Simulation summary

Q: What does HSE06-D3(BJ)//r²SCAN+rVV10 with a ωB97M-V cluster correction give for the reaction PH2C(CH3)3(g) → PHC(CH3)3* + H* (dissociative adsorption) at two bonded surface atoms (bare Si and bare Si) on otherwise hydrogen-terminated Si(110) surface (1.25 nm² supercell) (remark: r2SCAN+rVV10 missed its lab check on barriers)?
A: The activation barrier relative to the adsorbed state is 1.09 eV, the ETS − E(separated reactants) is -0.50 eV and the reverse barrier is 1.67 eV.

Q: What does optB88-vdW//r²SCAN+rVV10 give for the reaction O-H* + Hf(OtBu)4 → O-Hf(OtBu)3* + tBuOH (Hf(OtBu)4 = tetrakis(tert-butoxo)hafnium) at a full inhibitor layer of aniline (bound by aniline + OH* → C6H6N* + H2O; 4.2 per nm²) on amorphous HfO2 with 6.7 OH per nm² (1.19 nm² cell) (remark: not checked against measurements; a surface atom is drawn up, over an unknown barrier; an unconfirmed saddle; crowded by its periodic images; one patch of a glass that a learned potential made)?
A: The activation energy from the adsorbed state is 2.28 eV.